amorphous In-Zn-O with In:Zn = 2:1, In atom (with a share of the trapped electrons; neighbours O at 2.08, 2.18, 2.24 and 2.50 Å; nearest metal In at 2.88 Å; 1.33 Å from the defect) at an O vacancy (charge 0; the missing O was bonded to 3 In; nearest metals In at 1.3 Å, In at 1.7 Å, In at 3.4 Å, Zn at 3.5 Å and In at 3.5 Å) | HSE06 ΔSCF on r2SCAN geometries (remark: not checked against measurements; a learned potential made the glass; the structure isn't a minimum in HSE06; it may ionize in a larger cell; includes a lasting rearrangement of the glass) | In 3d core-level binding energy shift relative to the In average in the defect-free film: -0.90 eV
amorphous oxide with a metal composition of In:Ga:Zn = 3:2:1, In atom (neighbours O at 2.04, 2.10, 2.10, 2.12, 2.37 and 2.50 Å; nearest metal Zn at 3.05 Å; 2.33 Å from the defect) at interstitial H (charge +1; as a hydroxyl; nearest metals In at 2.3 Å, In at 2.5 Å, In at 2.6 Å, Zn at 2.7 Å and In at 2.8 Å) | r2SCAN ΔSCF (remark: not checked against measurements; a learned potential made the glass; without the cell's charged background, about 0.2 eV higher per unit of positive charge) | In 3d core-level binding energy shift relative to the In average in the defect-free film: 0.33 eV
amorphous In-Ga-Zn oxide (In:Ga:Zn = 2:3:1), In atom (neighbours O at 2.13, 2.14, 2.15, 2.19, 2.25 and 2.41 Å; nearest metal Ga at 3.15 Å; 2.79 Å from the defect) at interstitial H (charge +1; as a hydroxyl; nearest metals Ga at 2.5 Å, In at 2.6 Å, Zn at 2.7 Å, In at 2.8 Å and Ga at 2.8 Å) | HSE06 ΔSCF on r2SCAN geometries (remark: not checked against measurements; a learned potential made the glass; without the cell's charged background, about 0.2 eV higher per unit of positive charge) | In 3d core-level binding energy shift relative to the In average in the defect-free film: 0.18 eV
amorphous oxide with a metal composition of In:Ga:Zn = 10:1:1, In atom (neighbours O at 2.15, 2.18, 2.20 and 2.33 Å; H at 1.74 Å; nearest metal Zn at 3.33 Å; 1.74 Å from the defect) at interstitial H (charge -1; as H on metal; nearest metals In at 1.7 Å, Zn at 2.2 Å, Ga at 3.0 Å, In at 3.1 Å and In at 3.5 Å) | HSE06 ΔSCF on r2SCAN geometries (remark: not checked against measurements; a learned potential made the glass; usually not the lowest form at this charge; includes a lasting rearrangement of the glass; without the cell's charged background, about 0.2 eV higher per unit of positive charge) | In 3d core-level binding energy shift relative to the In average in the defect-free film: 0.32 eV
amorphous oxide with a metal composition of In:Ga:Zn = 5:1:6, metal atom (of those within 4 Å) whose 1s level changes most at an O vacancy (charge +2) | LAK ΔSCF on r2SCAN geometries (remark: not checked against measurements; a learned potential made the glass; without the cell's charged background, about 0.2 eV higher per unit of positive charge; some sites aren't minima in HSE06; some sites include a lasting rearrangement of the glass) | In 3d ⟨ΔEb⟩ over 14 In sites (zero at the mean In binding energy of the film without defects): 0.32 eV | In 3d binding energy minus its mean value in the defect-free film (minimum over 14 In sites): -0.01 eV | In 3d core-level binding energy shift relative to the In average in the defect-free film (maximum over 14 sites where the atom is In): 0.66 eV | mean In 3d core-level binding-energy shift over the 7 sites bonded to 4 O (relative to the In mean in the defect-free film): 0.40 eV | mean In 3d core-level binding-energy shift over the 6 sites bonded to 5 O (relative to the In mean in the defect-free film): 0.23 eV
amorphous In-Ga-Zn oxide (In:Ga:Zn = 2:1:1), In atom (with a share of the trapped electrons; neighbours O at 2.19, 2.20 and 2.26 Å; nearest metal Zn at 2.61 Å; 2.71 Å from the defect) at interstitial H (charge -1; as a hydroxyl; nearest metals Ga at 2.4 Å, In at 2.5 Å, Ga at 2.7 Å, Zn at 2.7 Å and In at 2.7 Å) | LAK ΔSCF on r2SCAN geometries (remark: not checked against measurements; a learned potential made the glass; metals trap two of the electrons, and in HSE06 such forms are almost never as stable as charge +1; includes a lasting rearrangement of the glass; without the cell's charged background, about 0.2 eV higher per unit of positive charge) | In 3d core-level binding energy shift relative to the In average in the defect-free film: -0.16 eV
amorphous oxide with a metal composition of In:Ga:Zn = 2:1:3, In atom (with a share of the trapped electrons; neighbours O at 2.07, 2.24, 2.24 and 2.61 Å; nearest metal Zn at 2.80 Å; 2.66 Å from the defect) at interstitial H (charge -1; as a hydroxyl; nearest metals Zn at 2.5 Å, In at 2.7 Å, Zn at 2.7 Å, Zn at 2.8 Å and In at 3.1 Å) | HSE06 ΔSCF on r2SCAN geometries (remark: not checked against measurements; a learned potential made the glass; metals trap two of the electrons, and in HSE06 such forms are almost never as stable as charge +1; includes a lasting rearrangement of the glass; without the cell's charged background, about 0.2 eV higher per unit of positive charge) | In 3d core-level binding energy shift relative to the In average in the defect-free film: -0.06 eV
amorphous In-Zn-O with In:Zn = 1:3, In atom (neighbours O at 2.14, 2.16, 2.19, 2.26, 2.32 and 2.37 Å; nearest metal Zn at 3.03 Å; 2.49 Å from the defect) at interstitial H (charge +1; as a hydroxyl; nearest metals Zn at 2.3 Å, In at 2.5 Å, In at 2.5 Å, In at 2.7 Å and In at 2.8 Å) | r2SCAN ΔSCF (remark: not checked against measurements; a learned potential made the glass; without the cell's charged background, about 0.2 eV higher per unit of positive charge) | In 3d core-level binding energy shift relative to the In average in the defect-free film: 0.40 eV
amorphous oxide with a metal composition of In:Ga:Zn = 2:1:2, In atom (neighbours O at 2.16, 2.25, 2.31, 2.33 and 2.34 Å; H at 1.87 Å; nearest metal Zn at 2.88 Å; 1.87 Å from the defect) at an O vacancy holding one H (charge -1; as H on metal; the missing O was bonded to 1 In, 1 Ga and 1 Zn; nearest metals Ga at 1.8 Å, Zn at 1.9 Å, Zn at 2.5 Å, In at 2.7 Å and Ga at 3.6 Å) | LAK ΔSCF on r2SCAN geometries (remark: not checked against measurements; a learned potential made the glass; it may ionize in a larger cell; metals trap two of the electrons, and in HSE06 such forms are almost never as stable as charge +1; without the cell's charged background, about 0.2 eV higher per unit of positive charge) | In 3d core-level binding energy shift relative to the In average in the defect-free film: -0.05 eV
amorphous In-Zn-O with In:Zn = 1:1, In atom (neighbours O at 2.06, 2.09, 2.16, 2.17 and 2.31 Å; nearest metal Zn at 3.04 Å), sample 5, generated by quenching, no defect introduced | LAK ΔSCF on r2SCAN geometries (remark: not checked against measurements; a learned potential made the glass) | In 3d core-level binding energy shift relative to the In average in the defect-free film: -0.13 eV
In₂O₃ in the amorphous state, In atom (with a share of the trapped electrons; neighbours O at 2.12, 2.14, 2.22 and 2.25 Å; nearest metal In at 3.16 Å; 2.46 Å from the defect) at interstitial H (charge -1; as a hydroxyl; nearest metals In at 2.5 Å, In at 2.7 Å, In at 2.8 Å, In at 2.9 Å and In at 2.9 Å) | LAK ΔSCF on r2SCAN geometries (remark: not checked against measurements; a learned potential made the glass; it may ionize in a larger cell; metals trap two of the electrons, and in HSE06 such forms are almost never as stable as charge +1; includes a lasting rearrangement of the glass; without the cell's charged background, about 0.2 eV higher per unit of positive charge) | In 3d core-level binding energy shift relative to the In average in the defect-free film: -0.46 eV
amorphous In-Zn-O with In:Zn = 5:1, In atom (with a share of the trapped electrons; neighbours O at 2.13, 2.14 and 2.15 Å; nearest metal Zn at 2.65 Å; 4.02 Å from the defect) at interstitial H (charge -1; as a hydroxyl; nearest metals In at 2.5 Å, In at 2.6 Å, In at 2.6 Å, In at 2.8 Å and In at 2.9 Å) | LAK ΔSCF on r2SCAN geometries (remark: not checked against measurements; a learned potential made the glass; it may ionize in a larger cell; metals trap two of the electrons, and in HSE06 such forms are almost never as stable as charge +1; without the cell's charged background, about 0.2 eV higher per unit of positive charge) | In 3d core-level binding energy shift relative to the In average in the defect-free film: -0.74 eV
amorphous SiO₂ film on amorphous InGaZnO₄, In atom (bonded to 4 O at 1.99 to 2.42 Å and 1 N at 2.17 Å; bonded to the added N; 0.5 Å into the amorphous SiO2 from the interface) at an O vacancy with added N (charge -1; at the interface) in a stack | HSE06 ΔSCF (remark: atoms' shifts narrowly missed their lab check; one small model of the interface; includes a wider rearrangement of the stack; includes this model's interface dipole) | In 3d core-level shift with respect to the mean binding energy in the interior of a-InGaZnO₄ without the defect: 0.29 eV
amorphous In-Ga-O with In:Ga = 1:1, In atom (with a share of the trapped electrons; neighbours O at 2.12, 2.16, 2.19, 2.34 and 2.38 Å; nearest metal In at 2.77 Å; 2.69 Å from the defect) at interstitial H (charge -1; as a hydroxyl; nearest metals Ga at 2.5 Å, In at 2.5 Å, In at 2.7 Å, In at 2.7 Å and In at 2.8 Å) | HSE06 ΔSCF on r2SCAN geometries (remark: not checked against measurements; a learned potential made the glass; it may ionize in a larger cell; metals trap two of the electrons, and in HSE06 such forms are almost never as stable as charge +1; includes a lasting rearrangement of the glass; without the cell's charged background, about 0.2 eV higher per unit of positive charge) | In 3d core-level binding energy shift relative to the In average in the defect-free film: -0.34 eV
amorphous oxide with a metal composition of In:Ga:Zn = 1:3:6, In atom (neighbours O at 2.05, 2.08, 2.16, 2.22 and 2.22 Å; nearest metal Zn at 2.97 Å; 2.37 Å from the defect) at an O vacancy (charge +2; the missing O was bonded to 1 In and 3 Zn; nearest metals Zn at 2.2 Å, Zn at 2.2 Å, Zn at 2.3 Å, In at 2.4 Å and Zn at 3.0 Å) | LAK ΔSCF on r2SCAN geometries (remark: not checked against measurements; a learned potential made the glass; includes a lasting rearrangement of the glass; without the cell's charged background, about 0.2 eV higher per unit of positive charge) | In 3d core-level binding energy shift relative to the In average in the defect-free film: 0.19 eV
amorphous In-Ga oxide (In:Ga = 1:2), In atom (neighbours O at 2.02, 2.07, 2.10, 2.20 and 2.30 Å; nearest metal Ga at 3.01 Å; 2.72 Å from the defect) at an O vacancy (charge +2; the missing O was bonded to 3 In and 1 Ga; nearest metals Ga at 2.3 Å, In at 2.3 Å, In at 2.4 Å, In at 2.7 Å and Ga at 2.9 Å) | LAK ΔSCF on r2SCAN geometries (remark: not checked against measurements; a learned potential made the glass; without the cell's charged background, about 0.2 eV higher per unit of positive charge) | In 3d core-level binding energy shift relative to the In average in the defect-free film: 0.02 eV
amorphous In-Ga-O with In:Ga = 2:1, In atom (with a share of the trapped electrons; neighbours O at 2.17, 2.21, 2.26, 2.32 and 2.36 Å; nearest metal In at 2.87 Å; 2.81 Å from the defect) at interstitial H (charge -1; as a hydroxyl; nearest metals Ga at 2.4 Å, In at 2.5 Å, In at 2.7 Å, In at 2.7 Å and In at 2.8 Å) | HSE06 ΔSCF on r2SCAN geometries (remark: not checked against measurements; a learned potential made the glass; metals trap two of the electrons, and in HSE06 such forms are almost never as stable as charge +1; without the cell's charged background, about 0.2 eV higher per unit of positive charge) | In 3d core-level binding energy shift relative to the In average in the defect-free film: -0.40 eV
amorphous InGaZnO4 of low density (5.53 g/cm³), metal with a share of the trapped electrons at an O vacancy holding one H (charge -1; with two electrons trapped on metals) | LAK ΔSCF on r2SCAN geometries (remark: not checked against measurements; a learned potential made the glass; without the cell's charged background, about 0.2 eV higher per unit of positive charge; some sites may ionize in a larger cell; some sites aren't minima in HSE06; some sites include a lasting rearrangement of the glass; most sites are probably less stable than at charge +1) | In 3d ⟨ΔEb⟩ over 32 In sites (zero at the mean In binding energy of the film without defects): -0.39 eV | In 3d binding energy minus its mean value in the defect-free film (minimum over 32 In sites): -1.24 eV | In 3d core-level binding energy shift relative to the In average in the defect-free film (maximum over 32 sites where the atom is In): 0.07 eV | mean In 3d core-level binding-energy shift over the 12 sites bonded to 3 O (relative to the In mean in the defect-free film): -0.36 eV | mean In 3d core-level binding-energy shift over the 13 sites bonded to 4 O (relative to the In mean in the defect-free film): -0.45 eV | In 3d XPS binding energy shift from the indium average of the defect-free film, mean of the 3 sites coordinated to 4 O and 1 H: -0.51 eV